Computed values

Task: estimate the DFT (PBEsol) result for the (11-20) rhombohedral Co2Pd2Ni surface (R3m) (3.9 Å slab).
Answer: work function 4.7 eV

Task: estimate the HISS result for the (0 0 1) monoclinic Al2V2O7 surface (C2/c) (9.7 Å slab).
Answer: electron affinity 4.5 eV

Task: estimate the DFT (r2SCAN) result for tetragonal FeCo2PtNi4 (P4mm).
Answer: lattice constant a 3.566 Å and lattice constant c 7.184 Å

Task: estimate the DFT (r2SCAN) result for VWB2 (Amm2).
Answer: volume 10 Å³ per atom